Calculated properties

r2SCAN+rVV10 gives the reaction Si-H* + MoCl5 → Si-Cl* + MoHCl4 on β-Si$_{3}$N$_{4}$(0001) slab with coverages of 6.0 nm⁻² for Si-H and 6.0 nm⁻² for NH (simulation cell cross-section 1.50 nm²) a Bader partial charge on the reacting Si atom in the transition-state structure of 3.06 e, a Bader partial charge on the reacting H atom in the transition-state structure of -0.27 e, a Bader partial charge on the reacting Mo atom in the transition-state structure of 1.95 e and a Bader partial charge on the reacting Cl atom in the transition-state structure of -0.63 e.